Simulation summary

| formula | functional | result |
|---|---|---|
| Si diffusion step along Si(0)-Si(II)-O at the Si(001)-SiO2 boundary (structure A, entry 22, 2.38 Å Si-Si bond, 139° Si-O-Si angle) | HSE06 (VASP, on relaxed structures, mesh: 4) | formation energy relative to the atom in crystalline Si 3.94 eV |
| O diffusion via O-Si⁴⁺-O around site 80 in model D of amorphous SiO2 (Si-O-Si bond angles of 128° and 124°) | r2SCAN (VASP, on a learned potential's structure) | formation energy relative to the atom in crystalline Si 4.18 eV |
| Ga hopping along Si⁰-Si²⁺-O at a Si(001)/SiO2 interface, model A (entry 57: Si-Si 2.32 Å, Si-O-Si 148°) | HSE06 (VASP, on relaxed structures, mesh: 4) | formation energy relative to the atom in crystalline Si 2.99 eV |
| carbon diffusion via Si⁰-Si³⁺-O in Si(110)/SiO2 interface model H (entry 17, d(Si-Si) = 2.34 Å, ∠Si-O-Si = 129°) | r2SCAN (VASP, relaxed, arrangements: 3) | formation energy relative to the atom in crystalline Si 1.81 eV |
| Ge migration along the Si⁰-Si³⁺-O path at the Si(110)/SiO2 interface (model D, entry 12, Si-Si bond length 2.36 Å, Si-O-Si bond angle 127°) | HSE06 | formation energy relative to the atom in crystalline Si 2.16 eV; energy change in the hop 3.84 eV; migration barrier 3.93 eV |
| arsenic diffusion via the Si⁰–Si²⁺–O pathway at a rough SiO2/Si(001) interface (entry 27: d(Si–Si) = 2.45 Å, ∠Si–O–Si = 142°) | HSE06 | formation energy relative to the atom in crystalline Si 0.8 eV; energy change in the hop 0.880 eV; migration barrier 2.16 eV |